| formula | space group | system | functional | remark | ⁹¹Zr dipolar hyperfine term T (A∥ = a_iso + 2T) [MHz] |
|---|---|---|---|---|---|
| monoclinic ZrO2 | P21/c | Ag on Zr's site, charge -2, spin 1/2, about C1 symmetry, nucleus: Zr with 7 O at 1.97 to 2.28 Å, 3.84 Å from the atom with the most spin | r²SCAN on HSE06 geometries | hardly checked against measurements for such a metal; the isotropic part lacks core polarization; in a test radical the isotropic part was over 25% off the all-electron value | -1.28 |
| hafnium zirconate (HfZrO4) | Pc | W at the Hf position, polar orthorhombic phase, Hf and Zr in alternate (001) planes, charge -2, spin 1, about C1 symmetry, nucleus: Zr with 7 O at 2.04 to 2.27 Å, 3.42 Å from the atom with the most spin | r²SCAN on HSE06 geometries | hardly checked against measurements for such a metal; this charge is never the stable one; the isotropic part lacks core polarization; in a test radical the isotropic part was over 25% off the all-electron value | 0.45 |
| hexagonal lanthanum(III) oxide | - | missing O atom neighboring Zr at the La position, charge 0, spin 1/2, on the O site with 4 La at a mean 2.39 Å, about Cs symmetry, nucleus: Zr with 4 O at 2.06 to 2.24 Å, part of the defect and with the most spin | HSE06 | hardly checked against measurements for such a metal; this charge is never the stable one; the isotropic part lacks core polarization | -4.40 |
| ZrSiO4 | I41/amd | La on Zr's site, charge 0, spin 1/2, about C1 symmetry, nucleus: Zr with 8 O at 2.05 to 2.31 Å, 2.11 Å from the atom with the most spin | DD-PBE0 on HSE06 geometries | the defect's images may have set the spin's place; the isotropic part lacks core polarization | 0.47 |
| monoclinic hafnium dioxide | - | Zr at the Hf position neighboring La at the Hf position, charge +1, spin 1, about C1 symmetry, nucleus: Zr with 7 O at 2.05 to 2.20 Å, part of the defect, 2.05 Å from the atom with the most spin | HSE06 | the isotropic part lacks core polarization | -0.37 |
| α-aluminium oxide | R-3c | Zr at the Al position neighboring Mg at the Al position, charge +1, spin 1/2, about C1 symmetry, nucleus: Zr with 6 O at 1.98 to 2.18 Å, part of the defect, 4.33 Å from the atom with the most spin | HSE06 | the isotropic part lacks core polarization | -0.32 |
| aluminium nitride (AlN) | - | Zr at the Al position neighboring B at the Al position, charge 0, spin 1/2, about C1 symmetry, nucleus: Zr with 5 N at 2.08 to 2.77 Å, part of the defect and with the most spin | DD-PBE0 on HSE06 geometries | hardly checked against measurements for such a metal; the orbital term is left out, and may be large; the isotropic part lacks core polarization | -14.4 |